DFT results

At the DFT-PBEsol level, rhombohedral Ru2IrCo4 intermetallic (R3m) shows a heat of formation of 0.2 eV atom⁻¹.
At the DFT-PBEsol level, monoclinic AuCu6Sn5 intermetallic (Pm) shows a DOS near E_F (about ±0.4 eV) of 0.363 states/eV per atom.
At the DFT-HSE06 level, a (110)-oriented surface of orthorhombic Ag6ZnSn2 intermetallic (Immm) (5.7 Å thick film) shows a WF of 4.4 eV.
According to DFT-PBEsol, Mn substituting for Ir in IrNi2Zn4 (I4/mmm) (1 in 4) has a DOS near E_F (about ±0.4 eV) of 0.444 states/eV per atom, a spin polarisation near the Fermi level of -19.47 %, a total magnetization of the cell of 2.756 μ_B and a largest local magnetic moment (spin contribution) of 2.624 μ_B.
At the DFT-r2SCAN level, substitutional Na on the Fe site in tetragonal iron disilicide (P4/mmm) (25% Na-doped) shows a DOS near E_F (about ±0.4 eV) of 0.214 states/eV per atom, a spin polarisation near the Fermi level of 63.90 %, a total magnetization of the cell of 2.994 μ_B and a largest local magnetic moment (spin contribution) of 1.320 μ_B.
At the r2SCAN+SOC level, a (100)-oriented surface of tetragonal TiRhPtAu intermetallic (I-4m2) (5.9 Å thick film) shows a DOS near E_F (about ±0.2 eV) of 0.809 states/eV per atom.
According to DFT-r2SCAN, Ta3Ni2 (I4/mmm) has a cell length a of 3.154 angstrom and a lattice constant c of 15.13 angstrom.
According to HSE06+D3(BJ), a neutral Ga vacancy (site 1 of 7) in triclinic Ga7InSe6Te2 (P1) (periodic cell with 32 atoms) has a theoretical width of the largest electronic gap close to E_F of 0.734 eV and a theoretical energy gap between occupied and unoccupied states of 0.000 eV.
At the r2SCAN+SOC level, tetragonal BiLa2N (P4/nmm) shows a DOS near E_F (about ±0.2 eV) of 0.095 states/eV per atom.
At the DFT-PBEsol level, monoclinic lead cadmium tin telluride (Pb3CdSnTe5) (Cm) (remark: doubtful: it relaxed to a cell whose proportions differ from the given one's by over 8%; without LO-TO splitting) shows a highest-frequency Γ mode without LO–TO splitting of 130 cm-1.
According to r2SCAN+SOC, Zr2MoAu (P4/mmm) (remark: doubtful: it includes the strain energy of another functional's geometry) has a heat of formation of -0.4 eV atom⁻¹.
According to Stillinger-Weber (force field), monoclinic Cd3SSe2 (010) (Cc) (12.7 Å thick film) has a surface formation energy of 0.8 J/m2.
At the r2SCAN+rVV10 level, substitutional Na on the Ca site in tetragonal barium calcium manganese oxide (BaCaMn2O5) (P4/mmm) (substituted fraction x = 1/4) (remark: not the ground state) shows a DOS near E_F (about ±0.4 eV) of 0.165 states/eV per atom, a spin polarisation near the Fermi level of 99.52 %, a total magnetization of the cell of 31 μ_B and a largest local magnetic moment (spin contribution) of 3.348 μ_B.
According to DFT-r2SCAN, Cu substituting for Pb in PbO (I4/m) (1 in 12) has a total magnetization of the cell of 1 μ_B and a largest local magnetic moment (spin contribution) of 0.610 μ_B.
At the TM level, a substitutional As dopant in columbium (3.12% As-doped) shows a DOS near E_F (about ±0.4 eV) of 1.274 states/eV per atom.
According to DFT-r2SCAN, a (100)-oriented surface of tetragonal CaMg2Cu4 intermetallic (I4/mmm) (13.1 Å thick film) has a mean nearest-neighbour distance of 2.544 angstrom, a slab thickness between the outermost nuclei of 11.98 angstrom and a shortest nearest-neighbor distance of 2.338 angstrom.
According to DFT-PBEsol, a (100)-oriented surface of tetragonal RbMgBi intermetallic (P4/nmm) (12.4 Å thick film) has a CBM depth below vacuum of 3.1 eV.
According to mBEEF, hexagonal AsFe3P2Ti3 (P-62m) has a heat of formation of -0.8 eV atom⁻¹.
At the EAM (force field) level, tetragonal CoPtCu intermetallic (I4mm) shows a bulk modulus B of 173 GPa.
According to mBJ, substitutional Pd on the Y site in M-yttrium orthotantalate (substituted fraction x = 1/4) has a total magnetization of the cell of 1 μ_B and a largest local magnetic moment (spin contribution) of 0.709 μ_B.
According to r2SCAN+D3(BJ), α-silver vanadium trioxide (001) (5.3 Å thick film) has a CBM depth below vacuum of 5.0 eV.
At the optPBE-vdW level, tetragonal Mg8Ga intermetallic (I4/mmm) shows a DOS near E_F (about ±0.4 eV) of 0.398 states/eV per atom.
At the DFT-r2SCAN level, Cd3Zn3Se5Te (Cm) shows a cell length a of 14.06 angstrom, a unit-cell edge length b of 4.220 angstrom and a lattice constant c of 11.93 angstrom.
According to DFT-r2SCAN, monoclinic Ba2BiH2Mg2Sb (P21/m) has a heat of formation of -0.8 eV atom⁻¹.